Simulation summary

monoclinic CdHgS3Zn [P2_1] | HISS | calculated widest gap near the Fermi level 2.357 eV | calculated gap between filled and empty levels 2.357 eV
cubic Nb15Ti [Pm-3m], neutral Nb vacancy (site 3 of 4), cell size N_atoms = 32 | r2SCAN+SOC | density of states within about 0.4 eV of the Fermi level 1.190 states/eV per atom
monoclinic GaIn3Se3Te [Pm] | PET-OMat-S+D3(BJ) (machine-learned potential) | volume 30 Å³/atom
trigonal AlCaHSi [P3m1] | AM05 | volume 17 Å³/atom
(10-10) trigonal Al2Ga3Y surface [P-3m1], 3.9 Å thick | HSE12 (remark: doubtful: it includes the strain energy of another functional's geometry) | surface energy 1.1 J/m2
Mg3In [P63/mmc], Ge substituting for In, 1 in 12 | HSE06 | density of states within about 0.4 eV of the Fermi level 0.382 states/eV per atom
monoclinic Ga6N5Sb [Pm], neutral N antisite on the Ga site (site 1 of 6), cell size N_atoms = 24 | PBEsol | density of states within about 0.4 eV of the Fermi level 0.148 states/eV per atom
LaGa2Ge2 [P-3m1] | r²SCAN | calculated band gap 0.0 eV
BeZnSe2 [Pmc21], (010) surface, 6.6 Å film | r²SCAN | surface energy 0.5 J/m2
triclinic Al3Ga2In2Sb7 [P1], Si atom occupying a Sb lattice site (site 3 of 7), sublattice concentration 1/14 | HSE06 (remark: doubtful: it includes the strain energy of another functional's geometry) | substitution energy 1.4 eV
monoclinic AgCa5 [C2/m] | PBEsol | bulk modulus 21 GPa
(001) orthorhombic erbium manganite surface, 5.2 Å thick | HSE06 | ionization potential 6.6 eV
rhombohedral antimony telluride, Pd atom occupying a Sb lattice site, sublattice concentration 1/14 | MGGAC | calculated widest gap near the Fermi level 0.450 eV | calculated gap between filled and empty levels 0.000 eV [experiment: undoped Sb2Te3 (rhombohedral, R-3m): band gap 0.3 eV]
orthorhombic Mo4TaV3 [Pmmm] | HISS | density of states within about 0.4 eV of the Fermi level 0.678 states/eV per atom
delafossite copper aluminum oxide [R-3m], H atom occupying an O lattice site, sublattice concentration 1/14 | HSE06 (remark: doubtful: a hybrid seldom loses a moment, so this one has probably kept a false state from its start) | calculated widest gap near the Fermi level 2.828 eV | calculated gap between filled and empty levels 0.000 eV | net spin moment of the cell 0.000 μB | largest spin moment on one atom 0.000 μB
InNTi2 MAX phase, Pd atom occupying an In lattice site, sublattice concentration 1/8 | r2SCAN+D3(BJ) | density of states within about 0.4 eV of the Fermi level 0.479 states/eV per atom